First-principles data

Calculations on a Ga atom (bonded to 4 O; 2.71 Å from the defect) at interstitial H (charge -1; as H on metal; nearest metals Zn at 1.6 Å, Zn at 1.7 Å, Ga at 2.7 Å, In at 2.9 Å and In at 3.3 Å) in a-InGaZnO4 model prepared by cooling at 3 K/ps with HSE06 on r2SCAN geometries (remark: such values missed their lab check; a learned potential made the glass; usually not the lowest form at this charge) yield a quadrupole interaction constant C_Q of the ⁷¹Ga nucleus of 20.2 MHz.